First-principles data

crystal & case & method & remark & result \\
\hline
Br substituting for one Si atom at a depth of 2.5 Å in Ni/Si-terminated NiSi(111) & b < a < c setting & rev-vdW-DF2 & this method missed its lab check on pure metals & substitution energy of Br for Si (Br referenced to gas-phase HBr minus ½ H₂, Si to solid Si) 2.97 eV; segregation energy E_seg with respect to the same type of site at a depth of 4.9 Å (negative if this site is favoured) -0.05 eV \\
substitutional As on one Si site 4.4 Å below the Si-terminated (112) surface of tetragonal WSi₂ & - & BEEF-vdW on rescaled rev-vdW-DF2 geometries & the same calculation in rev-vdW-DF2 missed its lab check on pure metals & substitutional impurity formation energy (μ_As set by gaseous AsH₃ minus 3/2 H₂, μ_Si by bulk solid Si) 0.13 eV \\
Mg substituting for one Mo atom in the first layer of the Mo(100) surface & - & BEEF-vdW on rescaled rev-vdW-DF2 geometries & the same calculation in rev-vdW-DF2 missed its lab check on pure metals & energy to replace one molybdenum atom with magnesium using the elemental solids as reservoirs -1.25 eV \\
Al substituting for one Rh atom at a depth of 1.8 Å in Rh(100) & - & BEEF-vdW on rescaled rev-vdW-DF2 geometries & the same calculation in rev-vdW-DF2 missed its lab check on pure metals & energy to replace one rhodium atom with aluminum using the elemental solids as reservoirs -1.99 eV; segregation energy E_seg with respect to the same type of site at a depth of 3.7 Å (negative if this site is favoured) -0.30 eV \\
hexagonal MoSi₂(10-11) surface (Si-terminated) containing one W-on-Mo point defect at a depth of 1.7 Å & - & rev-vdW-DF2 & this method missed its lab check on pure metals & energy to replace one molybdenum atom with tungsten using the elemental solids as reservoirs 0.49 eV; segregation energy E_seg with respect to the same type of site at a depth of 4.6 Å (negative if this site is favoured) -0.01 eV \\
Ir_Ni in a-Ni₅₅W₄₅ & mean across local environments, one per site & PBEsol on r2SCAN geometries & not checked against measurements; a learned potential made the glass & substitutional formation energy referenced to bulk Ir and bulk Ni -0.11 eV \\
Sn in place of one Ru atom 2.1 Å below the Ru(0001) surface & - & r2SCAN+rVV10 on rescaled rev-vdW-DF2 geometries & the same calculation in rev-vdW-DF2 missed its lab check on pure metals & substitutional defect formation energy with chemical potentials from solid α-Sn and solid Ru 0.70 eV; segregation energy E_seg with respect to the same type of site at a depth of 4.2 Å (negative if this site is favoured) -0.02 eV \\
substitutional Ru at a lattice site 0.7 Å below the stepped Ir(211) surface & - & r2SCAN+rVV10 on rescaled rev-vdW-DF2 geometries & the same calculation in rev-vdW-DF2 missed its lab check on pure metals & energy to replace one iridium atom with ruthenium using the elemental solids as reservoirs 0.04 eV; segregation energy E_seg with respect to the same type of site at a depth of 4.6 Å (negative if this site is favoured) 0.23 eV \\
Sb in place of one Si atom in the top plane of the Si-terminated NiSi2(111) surface & - & BEEF-vdW on rescaled rev-vdW-DF2 geometries & the same calculation in rev-vdW-DF2 missed its lab check on pure metals & substitutional impurity formation energy (μ_Sb set by gaseous SbH₃ minus 3/2 H₂, μ_Si by bulk solid Si) -1.74 eV; segregation energy E_seg with respect to the same type of site at a depth of 4.6 Å (negative if this site is favoured) -2.15 eV \\
F in place of one N atom 4.8 Å below the N-terminated ε-TaN(10-11) surface & - & BEEF-vdW on rescaled rev-vdW-DF2 geometries & the same calculation in rev-vdW-DF2 missed its lab check on pure metals & substitution energy (F taken from gaseous HF minus ½ H2, N returned to gaseous NH3 minus 3/2 H2) 3.56 eV \\
Ag in place of one Si atom in the top plane of the Si-terminated MnP-type RhSi(011) surface & b < a < c setting & r2SCAN+rVV10 on rescaled rev-vdW-DF2 geometries & the same calculation in rev-vdW-DF2 missed its lab check on pure metals & energy to replace one silicon atom with silver using the elemental solids as reservoirs 1.87 eV; segregation energy E_seg with respect to the same type of site at a depth of 4.2 Å (negative if this site is favoured) -1.80 eV \\
As in place of one Cu atom 4.1 Å below the Cu(111) surface & - & RPBE on rescaled rev-vdW-DF2 geometries & the same calculation in rev-vdW-DF2 missed its lab check on pure metals & substitutional impurity formation energy (μ_As set by gaseous AsH₃ minus 3/2 H₂, μ_Cu by bulk solid Cu) -0.11 eV \\
P in place of one Si atom 4.1 Å below the Si-terminated NbSi2(10-12) surface & - & r2SCAN+rVV10 on rescaled rev-vdW-DF2 geometries & the same calculation in rev-vdW-DF2 missed its lab check on pure metals & substitutional impurity formation energy (μ_P set by gaseous PH₃ minus 3/2 H₂, μ_Si by bulk solid Si) -0.39 eV \\
O in place of one Si atom 3.1 Å below the Si-terminated C54-TiSi2(111) surface & axes a < b < c, O relaxes off the site & rev-vdW-DF2 & this method missed its lab check on pure metals; the clean surface is partly reconstructed & energy to replace one silicon atom with oxygen, using gaseous H₂O minus H₂ as the source and solid silicon as the sink 1.24 eV; segregation energy E_seg with respect to the same type of site at a depth of 4.4 Å (negative if this site is favoured) -0.34 eV \\
Ge substituting for one Al atom in the top layer of Al/Co-terminated CoAl(110) & - & r2SCAN+rVV10 on rescaled rev-vdW-DF2 geometries & the same calculation in rev-vdW-DF2 missed its lab check on pure metals; the slab may have a lower magnetic state & energy to replace one aluminum atom with germanium using the elemental solids as reservoirs -0.09 eV; segregation energy E_seg with respect to the same type of site at a depth of 4.1 Å (negative if this site is favoured) -1.02 eV \\
Cu_Co in CoSi₂(111) (Si-terminated, site depth 0.7 Å) & - & r2SCAN+rVV10 on rescaled rev-vdW-DF2 geometries & the same calculation in rev-vdW-DF2 missed its lab check on pure metals; the thin clean slab is slightly more stable with its upper planes slid & formation energy of substitutional Cu on the Co site, referenced to solid Cu and ferromagnetic solid Co 0.70 eV; segregation energy E_seg with respect to the same type of site at a depth of 3.8 Å (negative if this site is favoured) -0.47 eV \\
substitutional Cl on one Si site 5.1 Å below the Si-terminated PtSi(011) surface & b < a < c setting & BEEF-vdW on rescaled rev-vdW-DF2 geometries & the same calculation in rev-vdW-DF2 missed its lab check on pure metals & substitution energy of Cl for Si (Cl referenced to gas-phase HCl minus ½ H₂, Si to solid Si) 2.99 eV \\
Ru_Zr in ZrSi₂(021) (Si-terminated, site depth 4.6 Å) & axes c < a < b & r2SCAN+rVV10 on rescaled rev-vdW-DF2 geometries & the same calculation in rev-vdW-DF2 missed its lab check on pure metals & energy to replace one zirconium atom with ruthenium using the elemental solids as reservoirs 2.86 eV \\
Ag in place of one Si atom 4.2 Å below the Si-terminated TaSi2(10-12) surface & - & BEEF-vdW on rescaled rev-vdW-DF2 geometries & the same calculation in rev-vdW-DF2 missed its lab check on pure metals & energy to replace one silicon atom with silver using the elemental solids as reservoirs 2.55 eV \\
In substituting for one Rh atom at a depth of 2.3 Å in Al/Rh-terminated RhAl(110) & - & RPBE on rescaled rev-vdW-DF2 geometries & the same calculation in rev-vdW-DF2 missed its lab check on pure metals; metastable, as a structure with a displaced host atom lies over 1 eV lower & substitutional impurity formation energy (μ_In set by gaseous InH₃ minus 3/2 H₂, μ_Rh by bulk solid Rh) 1.39 eV; segregation energy E_seg with respect to the same type of site at a depth of 4.3 Å (negative if this site is favoured) -0.85 eV \\
Cu in place of one Al atom 2.8 Å below the Al-terminated RuAl(100) surface & - & BEEF-vdW on rescaled rev-vdW-DF2 geometries & the same calculation in rev-vdW-DF2 missed its lab check on pure metals & energy to replace one aluminum atom with copper using the elemental solids as reservoirs 2.12 eV; segregation energy E_seg with respect to the same type of site at a depth of 5.8 Å (negative if this site is favoured) -0.24 eV \\
Pt on Ta's site in amorphous Ta2N & mean over sites & r2SCAN & not checked against measurements; a learned potential made the glass & substitutional formation energy referenced to bulk Pt and bulk Ta 1.11 eV \\
W_Si in δ-Ni₂Si(100) (Ni termination, depth 3.5 Å) & b < a < c setting & BEEF-vdW on rescaled rev-vdW-DF2 geometries & the same calculation in rev-vdW-DF2 missed its lab check on pure metals; the clean slab may be magnetic; metastable, as a structure with a displaced host atom lies lower & energy to replace one silicon atom with tungsten using the elemental solids as reservoirs 2.79 eV \\
single Sb-for-Ti substitution 1.3 Å under the Al-terminated (110) face of γ-phase TiAl & 4-atom cell indexing & RPBE on rescaled rev-vdW-DF2 geometries & the same calculation in rev-vdW-DF2 missed its lab check on pure metals & substitutional impurity formation energy (μ_Sb set by gaseous SbH₃ minus 3/2 H₂, μ_Ti by bulk solid Ti) -0.94 eV; segregation energy E_seg with respect to the same type of site at a depth of 4.2 Å (negative if this site is favoured) -0.96 eV \\